Compound, Symmetry, Case, Method, Remark, Result
GaN, P63mc, "wurtzite phase, tensile loading in the [0001] direction under 4 GPa constant confining pressure, remaining stresses relaxed, stress and strain measured from the hydrostatically compressed state", r2SCAN meta-GGA, -, volume change (at 1% tensile strain) 0.6 %; volume change (at 2.5% tensile strain) 1.5 %; volume change (at 5% tensile strain) 3.2 %; volume change (at 7.5% tensile strain) 5.0 %; volume change (at 10% tensile strain) 6.9 %; volume change (at 12.5% tensile strain) 9.1 %
a 3-atom Bi cluster on graphene, -, unreacted with the surface, r2SCAN+rVV10, this method missed its lab check, energy of the heaped or upright form less the flat-lying form 0.13 eV